Simulation summary

| Formula | Symmetry | Method | Result |
|---|---|---|---|
| CuGa2RhS5 | P1 | r2SCAN+rVV10 | calculated minimum direct band gap 1.08 eV |
| Cu2O(SO4) | C2/m | r2SCAN+U | compression modulus 82 GPa |